Computed values

Formula & Theory & Ideal work of separation [J m⁻²] & Closest atomic contact across the interface [Å] & Φ(BaAg2) − Φ(Cu) [eV] \\
\hline
film of orthorhombic BaAg2(011) on fcc Cu(110), lattice match 3 & r2SCAN+rVV10 & 1.85 & 2.49 & -2.22 \\